DFT results

Q: What does BLYP give for SnC₂N₄ [Pn3̄m] (remark: without LO-TO splitting)?
A: The highest Γ-point phonon frequency is 2351 1/cm.

Task: estimate the SevenNet-l3i5 (machine-learned potential) result for BaNbO₃ [P6₃/mmc] (remark: without LO-TO splitting).
Answer: highest Γ-point phonon frequency 608 1/cm

Q: What does EAM (force field) give for Zr₂Ni₂Cu [C2/c] (remark: without LO-TO splitting)?
A: The highest Γ-point phonon frequency is 302 1/cm.

Q: What does PET-OMAD-S (machine-learned potential) give for CaSnSb₂ [I4̄2d] (remark: without LO-TO splitting)?
A: The highest Γ-point phonon frequency is 204 1/cm.